Simulation summary

Ni_3/(2×1)-O/W(110) (θ_O = 0.5 ML, O at 3-fold hollow sites) (most stable flat-lying geometry) was studied in r2SCAN+rVV10, where its shortest Ni-Ni internuclear distance in the cluster equals 2.55 angstrom, its distance to the nearest surface W atom equals 2.33 angstrom, its Bader net charge on the supported cluster (positive = electron-deficient) equals -0.57 e, its sum of the Hirshfeld spin moments of the cluster atoms equals 0.0 μ_B and its adhesion energy relative to the free cluster frozen in its supported geometry (positive = bound) equals 8.79 eV.
Within r2SCAN+rVV10, Ni_6 cluster on the clean TiC(100) surface (minimum-energy piled-up or vertical arrangement) is found to have a shortest Ni-Ni internuclear distance in the cluster of 2.29 angstrom, a distance to the nearest surface C atom of 1.83 angstrom, a Bader net charge on the supported cluster (positive = electron-deficient) of 0.00 e, a sum of the Hirshfeld spin moments of the cluster atoms of 2.9 μ_B and an adhesion energy relative to the free cluster frozen in its supported geometry (positive = bound) of 11.29 eV.